r²SCAN+U predicts that UPuO4 (space group #166) has a width of the fully spin-polarized energy window below the VBM of 2.67 eV and a fully spin-polarised energy range at the bottom of the conduction band of 0.67 eV.
r²SCAN+U predicts that BiNiCrO5 (space group P-1) has a width of the fully spin-polarized energy window below the VBM of 1.15 eV and a fully spin-polarised energy range at the bottom of the conduction band of 0.94 eV.
r²SCAN+U+rVV10 predicts that CrOBr (space group #59) has a width of the fully spin-polarized energy window below the VBM of 0.96 eV and a fully spin-polarised energy range at the bottom of the conduction band of 1.17 eV.
r²SCAN+U predicts that Sr3NiScO6 (space group #15) has a width of the fully spin-polarized energy window below the VBM of 0.81 eV and a fully spin-polarised energy range at the bottom of the conduction band of 1.54 eV.
r²SCAN+rVV10 gives C16H12Cl2CoN8 (space group #2) a width of the fully spin-polarized energy window below the VBM of 0.47 eV and a fully spin-polarised energy range at the bottom of the conduction band of 0.97 eV.
r2SCAN gives Rb2TlIrO4 (space group #119) a width of the fully spin-polarized energy window below the VBM of 1.03 eV and a fully spin-polarised energy range at the bottom of the conduction band of 0.43 eV.
r²SCAN+U+rVV10 predicts that C7H9CoNO7 (space group #2) has a width of the fully spin-polarized energy window below the VBM of 0.12 eV and a fully spin-polarised energy range at the bottom of the conduction band of 0.02 eV.
r2SCAN gives EuB2S4 (space group #14) a width of the fully spin-polarized energy window below the VBM of 1.98 eV and a fully spin-polarised energy range at the bottom of the conduction band of 0.14 eV.
r2SCAN predicts that Y3Ag4MnS8 (space group #12) has a width of the fully spin-polarized energy window below the VBM of 0.07 eV and a fully spin-polarised energy range at the bottom of the conduction band of 1.38 eV.
r2SCAN predicts that Cd2RhF8 (space group #12) has a width of the fully spin-polarized energy window below the VBM of 0.28 eV and a fully spin-polarised energy range at the bottom of the conduction band of 1.74 eV.
r2SCAN predicts that K3Eu(AsO4)2 (space group #11) has a width of the fully spin-polarized energy window below the VBM of 0.23 eV and a fully spin-polarised energy range at the bottom of the conduction band of 3.86 eV.
r2SCAN gives NaCrVSe4 (space group Pm) a width of the fully spin-polarized energy window below the VBM of 0.12 eV and a fully spin-polarised energy range at the bottom of the conduction band of 0.94 eV.
r²SCAN+U predicts that MnHf4(PO4)6 (space group #148) has a width of the fully spin-polarized energy window below the VBM of 0.00 eV and a fully spin-polarised energy range at the bottom of the conduction band of 0.66 eV.
r²SCAN+U gives Gd2V2O7 (space group #227) a width of the fully spin-polarized energy window below the VBM of 1.25 eV and a fully spin-polarised energy range at the bottom of the conduction band of 1.03 eV.
r²SCAN+U+rVV10 gives GeV2I6 (space group #12) a width of the fully spin-polarized energy window below the VBM of 0.60 eV and a fully spin-polarised energy range at the bottom of the conduction band of 0.09 eV.
r²SCAN+rVV10 predicts that C28H20CuN6O8S2 (space group #2) has a width of the fully spin-polarized energy window below the VBM of 0.03 eV and a fully spin-polarised energy range at the bottom of the conduction band of 0.01 eV.